TASK run on N_O with added H near the a-Al2O3/a-InGa3Zn2O8 interface, 0.2 Å deep in a-InGa3Zn2O8, measured from interface 1 (remark: one site in one model; a metastable level in HSE06; the passivant doesn't stay bonded at the defect; a nearby site is lower; a lower state of another sort isn't counted; includes a wider rearrangement of the stack; its depth differs with its charge; the same calculation in HSE06 missed its lab check) finished: transition level above valence band of amorphous InGa3Zn2O8 (+3/+2) = 1.34 eV